DFT-HSE06 predicts that Pd_{Zr} in HZO (space group P2_1, #4) (atomically ordered alloy) (remark: this charge state isn't settled) has a shortest Pd–O bond length, q = -1 of 2.02 Å, a displacement of Pd from the lattice site in charge state -1 of 0.30 Å, a shortest Pd–O bond length, q = -2 of 2.00 Å, a displacement of Pd from the lattice site in charge state -2 of 0.30 Å, a shortest Pd–O bond length, q = -3 of 2.11 Å and a displacement of Pd from the lattice site in charge state -3 of 0.45 Å.